Calculated properties

1. amorphous InGaZnO₄ (quenching rate = 270 K/ps) containing one interstitial H₂ molecule, E_C − E_F = 0 eV, reference: H₂(g): HSE06 (relaxed in HSE06) (remark: a learned potential made the glass; not checked against measurements) standard deviation over sites beside voids of the formation energy (charge 0, where H2 stays whole) 0.12 eV
2. SiH₄ on hydroxylated α-quartz SiO₂(0001) with 9.7 geminal (Q2) silanols per nm², not dissociated, surface concentration 0.70E14 cm-2: r2SCAN+rVV10 deformation energy of the surface 0.00 eV, deformation energy of the adsorbate 0.00 eV, interaction energy of the deformed adsorbate and surface -0.21 eV, nonlocal dispersion term of the adsorption energy -0.12 eV, zero-point energy change on adsorption 0.03 eV, highest harmonic wavenumber of the adsorbate 2247 cm-1